Computed values

Crystal, Space group, System, Theory, Remark, Average magnitude of the atomic magnetic moments [μ_B], Maximum absolute atomic magnetic moment [μ_B]
cubic copper (Cu), Fm-3m, "cobalt atoms randomly occupying copper lattice sites, 2.9 defects per 100 lattice sites, initialized ferromagnetically", r2SCAN on PBEsol geometries, a cell was relaxed with other moments than it ended with; this functional tends to overestimate metals' moments, 0.05, 1.84
orthorhombic Ni5Al3, Cmmm, "nickel atoms randomly occupying aluminum lattice sites, defect concentration 17% on the Al sublattice, 6.2 per 100 sites overall, FM starting configuration", LDA on PBEsol geometries, -, 0.00, 0.04
Ru, P63/mmc, "randomly placed Mn atoms on Ru sites, 3.1 per 100 lattice sites, begun with parallel moments", LDA on PBEsol geometries, -, 0.00, 0.07
cubic trinickel aluminide (Ni3Al), Pm-3m, "chemical (antisite) disorder, LRO parameter η = 0.74 (η = 1 perfectly ordered, η = 0 random), spins initialized parallel", LDA on PBEsol geometries, "any ferromagnetism of this host is weak, and may not be real", 0.08, 0.38
Co2Si, Pnma, "randomly placed interstitial O atoms, 6.2 per 100 lattice sites, begun with parallel moments", PBEsol, "any ferromagnetism of this host is weak, and may not be real", 0.35, 1.07